Formula	Symmetry	Theory	Second-order elastic constant C33 [GPa]	Second-order elastic constant C44 [GPa]	Poisson's ratio from the Hill-averaged bulk and shear moduli	Polycrystalline P-wave velocity [km s⁻¹]	Transverse acoustic velocity vT in polycrystalline form [km s⁻¹]	Debye temperature ΘD from the average sound velocity [K]
Sc4CS3	I4/mmm	r2SCAN meta-GGA	221.4	65.57	0.207	7.796	4.739	610.8